DFT results

At the r²SCAN+U level, Ba2CuTi2F14 in C2/c shows a site moments (Cu) of 0.78 μB.

According to r²SCAN+U shifted to the HSE06 gap, CsBe2UCl8 in R-3 has a refractive index at 589 nm (across c) of 1.75 and a refractive index at 589 nm (along c) of 1.76.

According to r²SCAN+U, BiCu₃O₄ in Pm-3n has a plasma frequency of 1.96 eV, a rms Fermi velocity of 2.64 ×10⁵ m/s, a resistivity times mean free path of 36.4 ×10⁻¹⁶ Ω m² and a spin polarisation of current of -100 %.

According to r²SCAN, 6H-perovskite Ba₃YIr₂O₉ has a magnetisation of 0.049 T and a spin polarisation at Fermi level of -44 %.

According to r²SCAN, Hf₃SiN in Cmcm has a permittivity at 633 nm (ε1) of 1.7 and a permittivity at 633 nm (ε2) of 17.

At the r²SCAN+rVV10 level, Fr₃Rb₂AuSb₂ in R-3m shows a distance to the next valence band of 0.00 eV.

According to r²SCAN, La₃Mg₃PdIn₂ in P-62m has a bulk modulus of 51 GPa.

According to r²SCAN, Lu2AlSi2 in Immm has an elastic constant (C11) of 191 GPa, an elastic constant (C12) of 70.0 GPa, an elastic constant (C13) of 54.4 GPa, an elastic constant (C22) of 141 GPa, an elastic constant (C23) of 63.0 GPa and an elastic constant (C33) of 197 GPa.

According to r²SCAN, RuOsSb₄ in P2/m has an energy above hull of 0.0 meV/atom, a cohesive energy of 4.27 eV/atom, a density of 9.97 g/cm³ and a formation energy with spin-orbit coupling of -0.167 eV/atom.

According to r²SCAN+rVV10, Rb₂BeTiSe₄ in Fddd has a distance to the next valence band of 0.00 eV.

According to r²SCAN+rVV10 shifted to the HSE06 gap, Al(OH)₂At·2H₂O in C2/c has a refractive index at 589 nm (along b) of 1.74, a refractive index at 589 nm (at 5° from c) of 1.74 and a refractive index at 589 nm (nearly perpendicular to the bc plane) of 1.80.

At the r²SCAN level, KCaReH₉ in Pnma shows an electrons per atom (filled shells, K 3p) of 6.0, a band centre from the Fermi level (filled shells, K 3p) of -15.84 eV, an electrons per atom (filled shells, Re 5d) of 6.1, a band centre from the Fermi level (filled shells, Re 5d) of -6.08 eV, an electrons per atom (filled shells, H 1s) of 1.2 and a band centre from the Fermi level (filled shells, H 1s) of -6.29 eV.

According to r²SCAN, InGa₃Sn₃ in R-3 has a formation energy of 0.14 eV per atom.

According to r²SCAN, CsAgAlF6 in Pnma has a field gradient Vzz (Al) of 1.70 ×10²¹ V/m², a field gradient's asymmetry (Al) of 0.19, a quadrupole coupling size (Al) of 6.02 MHz and a highest NQR line (Al) of 1.79 MHz.

At the r²SCAN level, YZrRh in Pnma shows a colour CIELAB (L*) of 73, a colour CIELAB (a*) of 6, a colour CIELAB (b*) of -2 and a colour CIELAB (C*) of 6.

At the r²SCAN + SOC level, Cs₅NbO₄F₂ in Amm2 shows a r2SCAN gap with the coupling of 4.31 eV.

At the r²SCAN level, Pd₃AgHg₂ in Cmmm shows a states at the Fermi level of 0.23 per eV per atom.

At the r²SCAN level, BeMoN₂ in P6₃mc shows a quadrupole coupling size (Mo) of 2.87 MHz and a highest NQR line (Mo) of 0.860 MHz.

According to HSE06, Bi3RhO7 in C2221 has a theoretical band gap of 0.00 eV.

According to r²SCAN+U, MnScInF₆ in P312 has an elastic constant (C11) of 71.5 GPa, an elastic constant (C12) of 46.5 GPa, an elastic constant (C13) of 22.9 GPa, an elastic constant (C33) of 26.5 GPa, an elastic constant (C44) of 9.3 GPa and an elastic constant (C15) of -3.4 GPa.

According to r²SCAN, SrLa₂MgRu in P4/mmm has an interband ε2 (0.5 eV) of 65, an interband ε2 (0.75 eV) of 50, an interband ε2 (1 eV) of 33, an interband ε2 (1.25 eV) of 26, an interband ε2 (1.5 eV) of 20 and an interband ε2 (2 eV) of 13.

At the r²SCAN level, ScZrNiCu in F-43m shows a states at the Fermi level of 0.74 per eV per atom.

According to r²SCAN, Nb₂AuSn in P4/mmm has a nearest neighbours (Au–Sn) of 2.87 Å and a nearest neighbours (Nb–Nb) of 2.87 Å.

At the r²SCAN level, Y2Co2Ru in C2/c shows a magnetisation of 0.35 T and a spin polarisation at Fermi level of -26 %.